Computed values

- aqueous cleavage of the Si-Si bond of SiF-Si under the dimer of a nine-atom cage cut from Si(100) and capped with H (a cluster model of silicon) by F⁻, with 3 extra explicit water molecules and 1 M etchant, via an associative route: ωB97M-V/SMD//B3LYP-D4 (remark: this method missed its lab check; no saddle was found, so a constrained structure stands in for it) electronic energy change from the separated reactants to the second transition state, in which the Si–Si bond is cleaved -9.1 kJ/mol, electronic energy of TS3 (Si–O bond formation) relative to separated reactants 0.2 kJ/mol
- the reaction Mo(N(CH3)2)(NH2)* + H* → Mo(NH2)* + HN(CH3)2* on Mo/N-terminated β-Mo2N(001): rev-vdW-DF2 (remark: this method missed its lab check; the saddle is only one stage's, and another may be higher; DFT didn't follow the whole path) activation energy relative to the separately adsorbed reactants 1.63 eV
- gaseous Ru(CO)(PH3), name: carbonyl(phosphine)ruthenium: B2GP-PLYP-D3(BJ)//ωB97X-D3(BJ) (remark: not checked against measurements) anion VDE 1.51 eV
- clean (111) facet of Cu, reaction Ti(NMe2)4 → C8H23N4Ti* + H* (by C-H scission; Ti(NMe2)4 = tetrakis(dimethylamido)titanium), supercell area 0.88 nm², p_gas = 10 Pa: transition-state theory on rev-vdW-DF2//r²SCAN+rVV10 (remark: this method missed its lab check on sticking probabilities; assumes that the H is carried off; crowded by its periodic images; with estimated vibrations) log10 of the net rate per site in s⁻¹ at 150 °C, for this reaction in the absence of competing ones -2.2, log10 of the net rate per site in s⁻¹ at 250 °C, for this reaction in the absence of competing ones -2.6, log10 of the net rate per site in s⁻¹ at 350 °C, for this reaction in the absence of competing ones -2.8, log10 of the net rate per site in s⁻¹ at 450 °C, for this reaction in the absence of competing ones -2.9
- WC (tungsten carbide) (No. 187), random vacancies on the C sublattice, 5.9 defects per 100 lattice sites, i.e. 12% of the C sublattice: r²SCAN on PBEsol geometries approximate relative contribution of tungsten to the PDOS at EF 95 %, approximate relative contribution of carbon to the PDOS at EF 5 %
- amorphous In-Ga oxide (In:Ga = 2:1), O atom (neighbours Ga at 1.90 Å (which has 5 O), Ga at 1.91 Å (4 O), In at 2.25 Å (6 O), In at 2.43 Å (6 O); 3.97 Å from the defect) at an O vacancy (charge +2; the missing O was bonded to 1 In and 2 Ga; nearest metals Ga at 2.1 Å, In at 2.4 Å, Ga at 2.6 Å, In at 3.3 Å and In at 3.3 Å): r²SCAN ΔSCF (remark: not checked against measurements; a learned potential made the glass; without the cell's charged background, about 0.2 eV higher per unit of positive charge) core-electron binding energy shift ΔCEBE of O 1s from the O mean in the defect-free film 0.51 eV
- tetragonal (P42/nmc) HfO2 with Mg on 3.12% of the cation sites and compensating vacancies on 1.56% of the O sites, clamped to the polar phase's (111) plane at -3% biaxial strain, in its own lowest orientation, one quasi-random Hf31MgO63 cell: r²SCAN+rVV10 (remark: the tetragonal cell is distorted, and is tetragonal only on average) average Bader charge of Mg 1.77 e, average Bader charge of Hf 2.72 e, average Bader charge of O -1.37 e
- short-circuited TiN(111)/Pca2_1-Hf0.5Zr0.5O2(001)/TiN(111) heterostructure with each electrode terminated by its Ti plane, 8 cation planes thick, ordered alloy, rock-salt TiN strained to fit the film, abrupt single-domain model, polarization counted from cubic fluorite, with 1/2 N added for each outermost cation at its top interface, at the bottom electrode: RPBE on r²SCAN+rVV10 geometries (remark: the same calculation in r2SCAN+rVV10 missed its lab check; a band edge is near the Fermi level in r2SCAN+rVV10, so carriers may spill into the film; includes any change in the interface's bonding) electron barrier change ΔΦn upon polarization switching (away from the electrode minus toward it) 0.31 eV
- He–Na pair (neutral atoms, isolated), lowest potential curve found, separated-atom asymptote set to zero: scalar-relativistic r²SCAN (remark: not checked against measurements) energy relative to the separated atoms at R = 0.05 Å 4641.1 eV, energy relative to the separated atoms at R = 0.07 Å 2991.7 eV, energy relative to the separated atoms at R = 0.1 Å 1814.7 eV, energy relative to the separated atoms at R = 0.125 Å 1291.0 eV, energy relative to the separated atoms at R = 0.15 Å 955.9 eV, energy relative to the separated atoms at R = 0.2 Å 565.6 eV
- adsorbate-free Si0.5Ge0.5(100) with p(2×2) dimer buckling, reaction PH2(tBu) → PH2* + tBu* (PH2(tBu) = (tert-butyl)phosphine), 1.22 nm² periodic slab model: r²SCAN+rVV10 (remark: not checked against measurements; one random arrangement of the alloy) E(adsorbed products) − E(separated reactants) -1.84 eV
- 2H-WSe2 (P63/mmc), Re on W's site, 2H polytype, at the measured lattice, charge +1: r²SCAN mean Bader charge on 6 Se atoms at 2.5 Å from the defect centre -0.44 e, mean Bader charge on 6 W atoms at 3.3 Å from the defect centre 1.11 e, mean Bader charge on 3 Se atoms at 4.1 Å from the defect centre -0.53 e
- am-InGaZnO4, O atom (bonded to 1 Ga and 2 Zn; 3.64 Å from the defect) at an O vacancy (charge +2; the missing O was bonded to 2 In and 2 Zn; nearest metals Zn at 2.2 Å, In at 2.3 Å, In at 2.4 Å, Zn at 2.5 Å and Zn at 3.4 Å): r²SCAN (remark: not checked against measurements; a learned potential made the glass; without the cell's charged background, about 0.2 eV higher per unit of positive charge; with the core hole its sign may differ) initial-state chemical shift of the O 1s binding energy from its mean in the defect-free film -0.31 eV, initial-state O 1s core-level binding energy shift relative to the same atom in the defect-free structure 0.27 eV
- wurtzite Al0.75Sc0.25N doped with 8.33% La on the cation sites, film orientation (0001), +2% biaxial strain, Al32Sc12La4N48 simulation cell, one quasi-random structure: r²SCAN+rVV10 effective number of nearest neighbors of N 3.6, mean bond length around N 1.968 Å
- gaseous Zn(NEt2), name: (diethylamido)zinc: binary-encounter-Bethe (BEB) theory on Hartree-Fock orbitals with an ωB97M-V threshold (remark: not checked against measurements) total ionisation cross section σ_ion for 8 eV electrons 0.124 Å², total ionisation cross section σ_ion for 10 eV electrons 0.748 Å², total ionisation cross section σ_ion for 12 eV electrons 1.40 Å², total ionisation cross section σ_ion for 15 eV electrons 2.85 Å², total ionisation cross section σ_ion for 20 eV electrons 6.10 Å², total ionisation cross section σ_ion for 30 eV electrons 10.9 Å²
- a-InGaZnO (In:Ga:Zn = 10:1:1), Zn atom (bonded to 4 O at 1.97 to 2.06 Å), sample 2, generated by quenching, no defect introduced: HSE06 on r²SCAN geometries (remark: such values missed their lab check; a learned potential made the glass) QCC C_Q for Zn-67 -5.8 MHz
- the gas-phase reaction Ir(MeCp)(C4H6) → Ir(C4H6) + MeCp, C4H6: butadiene: a collision-limit estimate on r²SCAN-D4//PBE0-D3(BJ) (remark: not checked against measurements) log10 of an upper bound on the high-pressure rate constant in s⁻¹ at 200 °C -32.9, log10 of an upper bound on the high-pressure rate constant in s⁻¹ at 300 °C -23.4, log10 of an upper bound on the high-pressure rate constant in s⁻¹ at 400 °C -16.8